First-principles data

Task: estimate the DFT-PBEsol result for Al₃LuO₆ [R3].
Answer: mean electron mass 0.39 electron masses

Q: What does DFT-r2SCAN give for Al₃BN₄ [P4̄3m] (+3.6% (001) biaxial strain)?
A: The mean electron mass is 0.49 electron masses.

Q: What does DFT-PBEsol give for Al₂Ga₂N₃P [Pm] (remark: doubtful: the gap is so narrow that the bands may be inverted)?
A: The mean electron mass is 0.22 electron masses.

Q: What does r2SCAN+D3(BJ) give for AsCl₆K₂Na [Fm3̄m] (at 1 GPa)?
A: The mean electron mass is 0.54 electron masses.

Q: What does DFT (LDA) give for GeHfN₈Si₂Sn₂ [Pm] (-0.8% (001) biaxial strain)?
A: The mean electron mass is 0.33 electron masses.

Task: estimate the GLLB-SC result for Y2TaNbO8 [P2] (at 4 GPa) (remark: doubtful: the k-points may have missed a band edge, or a crossing of bands).
Answer: mean electron mass 5.04 electron masses

Task: estimate the r2SCAN+D3(BJ) result for Mg₃STe₂ [P3̄m1].
Answer: mean electron mass 0.27 electron masses

Q: What does r2SCAN+D3(BJ) give for InGaS2 [P63mc] (+1.5% biaxial strain in the (0001) plane)?
A: The mean electron mass is 0.19 electron masses.

Task: estimate the optB88-vdW result for CaTi2GeO6 [Fm-3m] (at 9 GPa).
Answer: mean electron mass 0.54 electron masses

Q: What does optB88-vdW give for GeO₆Zr₂ [C222]?
A: The mean electron mass is 0.68 electron masses.

Q: What does DFT-PBE give for Br₂OSr₂ [Cmmm]?
A: The mean electron mass is 0.33 electron masses.

Q: What does SCAN give for BrCl₂CsPb [P4/mmm] (under uniaxial strain of -3% in the [100] direction)?
A: The mean electron mass is 0.21 electron masses.

Task: estimate the DFT-r2SCAN result for C₆Si₅Sn [P3m1] (at 1.5 GPa).
Answer: mean electron mass 0.42 electron masses

Task: estimate the DFT-r2SCAN result for alpha-lead difluoride.
Answer: mean electron mass 0.85 electron masses

Task: estimate the vdW-DF-C09 result for Ba₂HfO₆Zr [P4/mmm] (in the Ba₂ZrTiO₆ lattice).
Answer: mean electron mass 0.46 electron masses

Task: estimate the DFT (LDA) result for erniggliite (As₂S₆SnTl₂) (-2.4% (0001) biaxial strain).
Answer: mean electron mass 0.39 electron masses

Task: estimate the DFT-PBE result for thortveitite-type cadmium pyroarsenate [C2/m] (+1.5% (001) biaxial strain) (remark: doubtful: the differences between the cells may be largely numerical noise or rounding).
Answer: mean electron mass 0.26 electron masses

Task: estimate the r2SCAN+rVV10 result for orthorhombic GeS [Pnma].
Answer: mean electron mass 0.30 electron masses

Task: estimate the PBE+D3(BJ) result for AgLa₃S₇Si [P6₃] (-1.5% (0001) biaxial strain) (remark: doubtful).
Answer: mean electron mass 0.91 electron masses

Q: What does DFT-r2SCAN give for B₃Ga₂P₅ [Imm2] (uniaxially strained by +2.4% along [001], zero transverse strain)?
A: The mean electron mass is 0.33 electron masses.

Q: What does DFT-PBEsol give for Ba2ZrPbO6 [Fm-3m] (-2% biaxial strain in the (001) plane) (remark: doubtful)?
A: The mean electron mass is 0.36 electron masses.

Q: What does DFT (LDA) give for 1T-hafnium disulphide (under uniaxial strain of +1% in the [11̄00] direction) (remark: doubtful)?
A: The mean electron mass is 0.52 electron masses.

Task: estimate the DFT-r2SCAN result for InN₃ScY [P3m1] (uniaxially strained by -3% along [0001], zero transverse strain).
Answer: mean electron mass 0.50 electron masses

Q: What does DFT-PBEsol give for Cs₂Cu₂Se₄Ti [P4₂/mcm] (at 0.5 GPa)?
A: The mean electron mass is 0.76 electron masses.

Q: What does DFT-PBE give for a two-dimensional (2D) nanosheet of germanium monoselenide (GeSe) (uniaxial ΔL/L0 = -0.8% along the in-plane direction orthogonal to a shortest lattice vector)?
A: The mean electron mass is 0.32 electron masses.

Q: What does PBE+D3(BJ) give for Bi₂SSeTe [R3m] (remark: doubtful: the gap is so narrow that the bands may be inverted)?
A: The mean electron mass is 0.14 electron masses.

Task: estimate the DFT-PBEsol result for tantalum(V) nitride (Ta₃N₅) [Imm2] (-1.5% (001) biaxial strain).
Answer: mean electron mass 1.17 electron masses

Q: What does DFT-PBEsol give for a sheet of MoSeTe (remark: doubtful)?
A: The mean electron mass is 0.63 electron masses.

Q: What does DFT-PBE give for Mo₃O₁₂W [Pm]?
A: The mean electron mass is 0.88 electron masses.

Q: What does DFT-PBEsol give for Ag₂In₄LiNaS₈ [C2] (+4.5% equibiaxial strain in (001), other strain components zero)?
A: The mean electron mass is 0.16 electron masses.

Q: What does DFT-PBEsol give for Br₃Cs₂I₃Zr [R3m] (+2% (0001) biaxial strain) (remark: doubtful)?
A: The mean electron mass is 1.31 electron masses.

Task: estimate the DFT-PBE result for defect chalcopyrite ZnGa2Se4 [I-4] (+3% biaxial strain in the (001) plane).
Answer: mean electron mass 0.13 electron masses